Calculated properties

formula; space group; theory; result; experiment
Li2Mn2AlP3; Imm2; r2SCAN+rVV10; "theoretical density 2.94 g/cm^3; E_compound − E_competing phases 125 meV atom⁻¹; E_coh per atom 3.69 eV/atom"; -
MnGeO3; Pnna; r2SCAN+U; theoretical density 5.59 g/cm^3; MnGeO3 (orthopyroxene, Pbca): density 4.777 g/cm³ (calculated from lattice constants, X-ray diffraction)
MgTiN2; R-3m; r²SCAN; theoretical density 4.23 g/cm^3; -
goethite (FeO(OH)); Pnma; r2SCAN+U+rVV10; "theoretical density 4.28 g/cm^3; E_compound − E_competing phases -16 meV atom⁻¹"; density 4.27 g/cm³ (goethite (α))
MgCrF6; R-3; r2SCAN+U; "theoretical density 3.29 g/cm^3; E_compound − E_competing phases -42 meV atom⁻¹"; -
RbMn2P2; I4/mmm; r²SCAN; "theoretical density 3.81 g/cm^3; E_compound − E_competing phases -61 meV atom⁻¹; E_coh per atom 3.47 eV/atom; N(EF) 0.46 per eV per atom"; -
Zr2Nb3Si4; P21/c; GGA-PBEsol; "theoretical density 6.47 g/cm^3; N(EF) 0.35 per eV per atom"; -
RuNbO4; I41md; r²SCAN; "theoretical density 6.39 g/cm^3; E_compound − E_competing phases 18 meV atom⁻¹; E_coh per atom 6.13 eV/atom; N(EF) 0.11 per eV per atom"; -
U2BN; P-3m1; r²SCAN; "theoretical density 14.40 g/cm^3; E_coh per atom 6.30 eV/atom; N(EF) 0.869 per eV per atom"; -
NbVSi4; P6422; r²SCAN; "theoretical density 5.21 g/cm^3; E_compound − E_competing phases 35 meV atom⁻¹; E_coh per atom 5.43 eV/atom; N(EF) 0.46 per eV per atom"; -
LuCuTeSe; P3m1; r²SCAN; "theoretical density 7.38 g/cm^3; E_compound − E_competing phases 58 meV atom⁻¹; E_coh per atom 4.42 eV/atom"; -
Cs2RbGdCl6; P21/c; r2SCAN+rVV10; "theoretical density 3.35 g/cm^3; E_compound − E_competing phases 16 meV atom⁻¹; E_coh per atom 3.97 eV/atom"; -